{"formula": "gas-phase addition Mo((CH3)3CN)2Cl2 + SiH2Cl2 → Mo(SiH2ClNC(CH3)3)((CH3)3CN)Cl3", "xc": "ωB97X-D3(BJ)", "q_Hirshfeld(Mo) in the first reactant [e]": 0.70, "Si–Cl interatomic distance for the bond undergoing reaction in the second reactant [Å]": 2.04, "Mayer bond order (MBO) of the reactive Si–Cl bond in the second reactant": 1.18, "Hirshfeld (stockholder) charge of silicon in the second reactant [e]": 0.35}
{"formula": "gaseous InEt3", "case": "name: triethylindium", "xc": "binary-encounter-Bethe (BEB) theory on G0W0 levels//ωB97X-D3(BJ)", "remark": "not checked against measurements", "σ_ion (total, electron impact, 10 eV) [Å²]": 0.519, "σ_ion (total, electron impact, 12 eV) [Å²]": 1.26, "σ_ion (total, electron impact, 15 eV) [Å²]": 3.85, "σ_ion (total, electron impact, 20 eV) [Å²]": 9.23, "σ_ion (total, electron impact, 30 eV) [Å²]": 16.8, "σ_ion (total, electron impact, 50 eV) [Å²]": 22.7}
{"formula": "the reaction Ti(N(CH3)2)2Cl2* + H* → Ti(N(CH3)2)2Cl* + HCl* on Al-terminated γ-TiAl(110) precovered with 6.6 H per nm²", "case": "1.37 nm² cell", "xc": "r2SCAN+rVV10//rev-vdW-DF2", "remark": "the same calculation in rev-vdW-DF2 missed its lab check on clean surfaces' barriers; the energy of spin polarization is rev-vdW-DF2's; the layer rearranges into a lower form than its reference; the layer has a lower arrangement that the search missed; only an estimate, as no saddle converged; the slab's lower magnetic state isn't used", "activation barrier with respect to the separately adsorbed reactants [eV]": 2.21}
{"formula": "CH₃C(CH₂)NH₂ adsorbed on the Pt (111) facet", "xc": "detailed balance with unit sticking on rev-vdW-DF2", "remark": "this method missed its lab check on binding energies", "base-10 logarithm of the desorption rate constant in s⁻¹ at 200 °C": -1.9, "base-10 logarithm of the desorption rate constant in s⁻¹ at 300 °C": 1.8, "base-10 logarithm of the desorption rate constant in s⁻¹ at 400 °C": 4.3}
{"formula": "diamond-cubic Ge", "sg": "Fd3̄m", "case": "As–P defect pair (As_Ge–P_Ge), at the measured lattice, charge 0, C3v symmetry", "xc": "HSE06", "mean P–Ge distance over 3 neighbors of the defect P atom in a 64-site cell with one k-point [Å]": 2.334}
{"formula": "polar orthorhombic (Pca21) Hf0.5Zr0.5O2 with Sr on 6.25% of the cation sites and Nb on 12.5% of the cation sites", "case": "stress-free, one quasi-random Hf13Zr13Nb4Sr2O64 cell", "xc": "r2SCAN+rVV10", "mass per unit volume [g/cm³]": 7.757, "effective polar phonon frequency [cm⁻¹]": 280}
{"formula": "AlN(101̄0) slab with each top Al terminated by a single NH₂ and each top N by a single H", "case": "surface N atom (bonded to H and Al, and to Si of the adsorbate; accepting an H bond from N, donating an H bond to N; level with the adsorbate-free surface's top heavy atom) beside the adsorbed product of the step N-H* + SiH3(NiPr2) → N-SiH3* + HNiPr2, coverage 1.08 per nm²", "xc": "PBEsol ΔSCF on r2SCAN+rVV10 geometries", "remark": "its lab check passed, but had no case like this; the product may have lower forms", "BE(N 1s) relative to E_vac of the surface prior to adsorption (single-line experimental calibration) [eV]": 401.51, "N 1s chemical shift referenced to the substrate's own N 1s line [eV]": 0.57}
{"formula": "rutile TiO2 with 4 P for Ti and 1 Ti vacancy in 16 formula units", "case": "lowest arrangement found, stress-free, space group P1, the ideal rutile cell's axes a ≤ b", "xc": "PBEsol on r2SCAN+rVV10 geometries", "remark": "this method missed its lab check; the rutile cell can't hold a distortion that may lower it", "ion-clamped dielectric constant in the a direction": 5.01, "high-frequency dielectric constant along b": 5.10, "high-frequency dielectric constant along c": 5.70}
{"formula": "zinc-blende SiGe", "sg": "F-43m", "case": "Ni on Si's site, an ordered alloy, charge -1, spin 1/2, about Cs symmetry, nucleus: Si with 4 Ge at 2.40 to 2.42 Å, 3.74 Å from the atom with the most spin, mean of 2 alike", "xc": "HSE06", "remark": "not the lowest state that a search found; not HSE06's ground state; the isotropic part lacks core polarization", "weakest principal silicon-29 hyperfine coupling [MHz]": -17.2, "median-magnitude eigenvalue of A(²⁹Si) [MHz]": -17.8, "largest-magnitude principal component of A(²⁹Si) [MHz]": -22.8}
{"formula": "4H-SiC(0001):H (1 H per top Si)", "case": "gain peak (mostly the antisymmetric C-H stretch of CH3 bonded to N; the lower in wavenumber of 2 such) in the infrared difference spectrum (after less before, reacting groups only, field normal to the surface, 20 cm-1 line width) of the step Si-H* + Hf(NMe2)4 → Si-Hf(NMe2)3* + HNMe2, 1.0 nm² cell", "xc": "r2SCAN+rVV10", "remark": "not checked against measurements; the product may have lower forms", "integrated absorption intensity A gained per cell, as for one IR line of equal height [km/mol]": 130}
{"formula": "an antiparallel bilayer of CdI2-type PbBr2 sliding from AbC AcB to AbC BaC stacking", "case": "sites lettered from the bottom, anions in capitals", "xc": "r2SCAN+rVV10", "in-plane lattice constant held at the single-layer value [Å]": 4.375}
{"formula": "transition state of the gas-phase abstraction Ir(cod)Cp + CH3 → Ir(cyclo[CH2CH2CHCHCH2CHCHCH])Cp + CH4", "case": "doublet path; cod: 1,5-cyclooctadiene", "xc": "ωB97X-D3(BJ)", "magnitude of ν_imag [cm⁻¹]": 1599, "Σq_Hirshfeld (atoms of reactant 1) [e]": 0.04, "α minus β electron population on the first reactant's atoms": 0.46}